Simulation summary

Task: estimate the r2SCAN result for an O atom (bonded to 3 In and 1 Zn; 3.65 Å from the defect) at an O vacancy holding one H (charge +1; as H on metal; the missing O was bonded to 3 In and 1 Ga; nearest metals Ga at 2.0 Å, In at 2.3 Å, In at 2.4 Å, In at 2.5 Å and In at 2.9 Å) in amorphous mixed oxide of indium, gallium and zinc in the atomic proportions 3:1:1 (remark: such values missed their lab check; a learned potential made the glass).
Answer: ¹⁷O quadrupole coupling constant (C_Q) 2.33 MHz and asymmetry ηQ of the quadrupole coupling tensor 0.83

Q: What does r2SCAN give for an O atom (bonded to 1 In and 3 Zn at 1.90 to 2.27 Å) in a-InGaZnO₄ obtained at a quenching rate of 270 K ps⁻¹ (defect-free, quenched sample 3) (remark: such values missed their lab check; a learned potential made the glass)?
A: The ¹⁷O quadrupole coupling constant (C_Q) is 1.42 MHz and the asymmetry ηQ of the quadrupole coupling tensor is 0.62.

Q: What does r2SCAN give for an O atom (bonded to 2 Ga and 1 Zn; 3.13 Å from the defect) at an O vacancy (charge 0; the missing O was bonded to 2 Ga and 1 Zn; nearest metals Ga at 1.6 Å, Ga at 1.6 Å, Zn at 2.4 Å, Zn at 3.2 Å and Zn at 3.6 Å) in amorphous mixed oxide of indium, gallium and zinc in the atomic proportions 1:1:2 (remark: such values missed their lab check; a learned potential made the glass)?
A: The ¹⁷O quadrupole coupling constant (C_Q) is 5.80 MHz and the asymmetry ηQ of the quadrupole coupling tensor is 0.28.

Q: What does r2SCAN give for an O atom (bonded to 1 In, 1 Ga and 1 Zn at 1.86 to 2.14 Å) in amorphous mixed oxide of indium, gallium and zinc in the atomic proportions 1:3:2 (defect-free, quenched sample 5) (remark: such values missed their lab check; a learned potential made the glass)?
A: The ¹⁷O quadrupole coupling constant (C_Q) is 5.41 MHz and the asymmetry ηQ of the quadrupole coupling tensor is 0.49.

Q: What does r2SCAN give for an O atom (bonded to 3 In and 1 Ga at 1.84 to 2.39 Å) in amorphous In-Ga-Zn oxide (In:Ga:Zn = 4:2:3) (defect-free, quenched sample 1) (remark: such values missed their lab check; a learned potential made the glass)?
A: The ¹⁷O quadrupole coupling constant (C_Q) is -2.67 MHz and the asymmetry ηQ of the quadrupole coupling tensor is 0.44.

Q: What does HSE06 on r2SCAN geometries give for an O atom (neighbours Ga at 1.82 Å (which has 4 O), In at 2.13 Å (5 O), In at 2.34 Å (6 O); 3.25 Å from the defect) at an O vacancy holding two H (charge 0; as two H on metals; the missing O was bonded to 2 In and 1 Ga; nearest metals Ga at 1.9 Å, In at 2.1 Å, In at 2.2 Å, Ga at 3.6 Å and In at 3.7 Å) in amorphous In-Ga-O with In:Ga = 1:1 (remark: such values missed their lab check; a learned potential made the glass; the sign means little, as η is near 1)?
A: The ¹⁷O quadrupole coupling constant (C_Q) is -4.09 MHz and the asymmetry ηQ of the quadrupole coupling tensor is 0.89.

Task: estimate the HSE06 on r2SCAN geometries result for an O atom (bonded to 1 In, 2 Ga and 1 Zn; 2.84 Å from the defect) at interstitial H (charge +1; as a hydroxyl; nearest metals Zn at 2.4 Å, In at 2.4 Å, Zn at 2.6 Å, Ga at 2.7 Å and Zn at 2.9 Å) in amorphous mixed oxide of indium, gallium and zinc in the atomic proportions 2:2:1 (remark: such values missed their lab check; a learned potential made the glass).
Answer: ¹⁷O quadrupole coupling constant (C_Q) 2.96 MHz

Q: What does r2SCAN give for an O atom (bonded to 3 In; 3.51 Å from the defect) at an O vacancy holding one H (charge +1; as H on metal; the missing O was bonded to 1 In and 2 Ga; nearest metals Ga at 2.1 Å, Ga at 2.5 Å, In at 3.1 Å, Ga at 3.2 Å and Ga at 3.6 Å) in amorphous In-Ga-O with In:Ga = 2:1 (remark: such values missed their lab check; a learned potential made the glass)?
A: The ¹⁷O quadrupole coupling constant (C_Q) is 6.04 MHz and the asymmetry ηQ of the quadrupole coupling tensor is 0.61.

Q: What does HSE06 on r2SCAN geometries give for an O atom (bonded to 3 In and 1 Zn; 3.91 Å from the defect) at interstitial H (charge -1; as H on metal; nearest metals In at 1.9 Å, In at 2.0 Å, In at 2.2 Å, In at 3.2 Å and Zn at 3.3 Å) in amorphous In-Zn-O with In:Zn = 5:1 (remark: such values missed their lab check; a learned potential made the glass; usually not the lowest form at this charge)?
A: The ¹⁷O quadrupole coupling constant (C_Q) is 5.60 MHz.

Task: estimate the HSE06 on r2SCAN geometries result for an O atom (bonded to 4 In; 3.94 Å from the defect) at an O vacancy holding two H (charge 0; as two H on metals; the missing O was bonded to 2 In, 1 Ga and 1 Zn; nearest metals Zn at 1.9 Å, Ga at 2.1 Å, In at 2.5 Å, In at 3.1 Å and In at 3.6 Å) in amorphous mixed oxide of indium, gallium and zinc in the atomic proportions 3:2:1 (remark: such values missed their lab check; a learned potential made the glass).
Answer: ¹⁷O quadrupole coupling constant (C_Q) -2.37 MHz

Task: estimate the HSE06 on r2SCAN geometries result for an O atom (bonded to 2 In and 1 Ga; 3.04 Å from the defect) at an O vacancy (charge 0; the missing O was bonded to 2 In and 1 Zn; nearest metals In at 1.7 Å, In at 1.9 Å, Zn at 2.1 Å, In at 3.4 Å and In at 3.5 Å) in amorphous mixed oxide of indium, gallium and zinc in the atomic proportions 10:1:1 (remark: such values missed their lab check; a learned potential made the glass; it may ionize in a larger cell).
Answer: ¹⁷O quadrupole coupling constant (C_Q) 3.94 MHz

Task: estimate the r2SCAN result for an O atom (bonded to 1 Ga and 2 Zn; 3.39 Å from the defect) at an O vacancy holding two H (charge 0; as two H on metals; the missing O was bonded to 3 Ga; nearest metals Ga at 1.6 Å, Ga at 2.2 Å, Ga at 3.1 Å, Zn at 3.2 Å and Ga at 3.3 Å) in amorphous Ga-Zn-O with Ga:Zn = 2:1 (remark: such values missed their lab check; a learned potential made the glass).
Answer: ¹⁷O quadrupole coupling constant (C_Q) 2.86 MHz and asymmetry ηQ of the quadrupole coupling tensor 0.78

Task: estimate the LAK on r2SCAN geometries result for an O atom (bonded to 1 In and 3 Zn at 1.93 to 2.10 Å) in amorphous mixed oxide of indium, gallium and zinc in the atomic proportions 5:1:6 (defect-free, quenched sample 1) (remark: such values missed their lab check; a learned potential made the glass).
Answer: ¹⁷O quadrupole coupling constant (C_Q) 2.29 MHz

Q: What does LAK on r2SCAN geometries give for an O atom (bonded to 4 In; 2.75 Å from the defect) at an O vacancy holding one H (charge -1; as H on metal; the missing O was bonded to 4 In; nearest metals In at 1.8 Å, In at 2.0 Å, In at 2.6 Å, In at 2.8 Å and In at 3.4 Å) in amorphous mixed oxide of indium, gallium and zinc in the atomic proportions 4:1:1 (remark: such values missed their lab check; a learned potential made the glass; it may ionize in a larger cell; metals trap two of the electrons, and in HSE06 such forms are almost never as stable as charge +1)?
A: The ¹⁷O quadrupole coupling constant (C_Q) is -1.58 MHz.

Task: estimate the r2SCAN with semicore states result for an O atom (bonded to 1 In and 3 Zn at 1.92 to 2.20 Å) (the higher in coupling of 2 such) in amorphous In-Zn-O with In:Zn = 1:3 (defect-free, quenched sample 3) (remark: such values missed their lab check; a learned potential made the glass).
Answer: ¹⁷O quadrupole coupling constant (C_Q) 2.65 MHz

Q: What does HSE06 on r2SCAN geometries give for an O atom (bonded to 1 In, 1 Ga and 2 Zn; 2.94 Å from the defect) at an O vacancy holding two H (charge 0; as two H on metals; the missing O was bonded to 1 Ga and 2 Zn; nearest metals Zn at 1.8 Å, Zn at 1.9 Å, Ga at 2.4 Å, Zn at 3.3 Å and Ga at 3.3 Å) in amorphous mixed oxide of indium, gallium and zinc in the atomic proportions 1:1:4 (remark: such values missed their lab check; a learned potential made the glass)?
A: The ¹⁷O quadrupole coupling constant (C_Q) is -3.78 MHz.